Computed values

When Al(CH3CH(CH3)O)(CH3)Cl(g) + HCl(g) → Al(CH3CH(CH3)O)Cl2(g) + CH4(g) is calculated with ωB97X-D3(BJ), the Al–Cl internuclear separation for the new bond in the first-listed product is 2.07 Å, the first-product Mayer bond order for the newly created Al–Cl bond is 1.24, the Hirshfeld charge q(Al) in the first product is 0.59 e, the H–C internuclear separation for the new bond in the second-listed product is 1.10 Å and the H–C Mayer bond order in the second product (new bond) is 1.00.
When the entrance-channel complex of the gas-phase Al(OH)2Cl + H2O → Al(OH)3 + HCl protolysis (S = 0) is calculated with ωB97X-D3(BJ), the Al-Cl bond length (bond that breaks during the reaction) is 2.14 Å, the Mayer bond order of the Al–Cl bond broken in the reaction is 1.08, the H-O bond length (bond that breaks during the reaction) is 0.97 Å, the Mayer bond order of the H–O bond broken in the reaction is 0.94, the aluminum–oxygen distance for the bond that the reaction forms is 1.96 Å and the Al-O Mayer bond order (bond formed by the reaction) is 0.54.
When the transition state for the protolysis reaction AlCl3 + CH3C(O)OH → Al(CH3C(O)O)Cl2 + HCl in the gas phase (singlet reaction channel) is calculated with ωB97X-D3(BJ), the breaking Al–Cl bond length is 2.48 Å, the Al–Cl Mayer BO (bond being broken) is 0.44, the breaking H–O bond length is 2.09 Å, the H–O Mayer BO (bond being broken) is 0.00, the length of the developing aluminum–oxygen bond is 1.80 Å and the Mayer bond order of the forming Al-O bond is 1.11.
We ran ωB97X-D3(BJ) on the gas-phase ligand exchange Al(CH3)2Cl + Si(CH3)3(N(CH3)2) → Al(N(CH3)2)(CH3)2 + SiCl(CH3)3 and found that its length of the reacting Al–Cl bond in the first reactant is 2.11 Å, its MBO(Al–Cl) for the reacting bond in the first reactant is 1.14, its q(Al) (Hirshfeld, reactant 1) is 0.58 e, its reacting Si-N bond distance in reactant 2 is 1.74 Å, its Si–N Mayer bond order in the second reactant (reacting bond) is 1.07 and its charge on the silicon centre in the second reactant by Hirshfeld partitioning is 0.41 e.
When the Al-Cl complex (substitutional Al and off-center substitutional Cl on two Ru sites) in ruthenium metal (P6_3/mmc) (supercell size: 96 sites) is calculated with r2SCAN, the Al–Cl separation in the most stable configuration found is 3.08 Å.
We ran ωB97X-D3(BJ) on the vapor-phase conversion of Al(CH3)2Cl and SiH(CH3)3 into AlH(CH3)2 and SiCl(CH3)3 by exchange of ligands and found that its length of the reacting Al–Cl bond in the first reactant is 2.11 Å, its MBO(Al–Cl) for the reacting bond in the first reactant is 1.14, its q(Al) (Hirshfeld, reactant 1) is 0.58 e, its reacting Si-H bond distance in reactant 2 is 1.49 Å, its Si–H Mayer bond order in the second reactant (reacting bond) is 0.94 and its charge on the silicon centre in the second reactant by Hirshfeld partitioning is 0.36 e.
When the complex of Ni(C2H5)Cl with Al(C2H5)2Cl formed when NiCl2 and Al(C2H5)3 exchange ligands in the gas phase (2S+1 = 3) is calculated with ωB97X-D3(BJ), the aluminum–chlorine distance for the bond that the reaction forms is 2.29 Å and the Al-Cl Mayer bond order (bond formed by the reaction) is 0.61.
When the reactant complex of the gas-phase ligand exchange Ti(CH3)Cl3 + Al(N(CH3)2)3 → Ti(N(CH3)2)(CH3)Cl2 + Al(N(CH3)2)2Cl (S = 0) is calculated with ωB97X-D3(BJ), the aluminum–chlorine distance for the bond that the reaction forms is 3.81 Å and the Al-Cl Mayer bond order (bond formed by the reaction) is 0.00.
We ran ωB97X-D3(BJ) on an intermediate in the gas-phase ligand-exchange reaction Ta(CH3)Cl4 + Al(CH3)3 → Ta(CH3)2Cl3 + Al(CH3)2Cl (singlet, with both the reactant and the product bonds) and found that its aluminum–chlorine distance for the bond that the reaction forms is 2.23 Å and its Al-Cl Mayer bond order (bond formed by the reaction) is 0.69.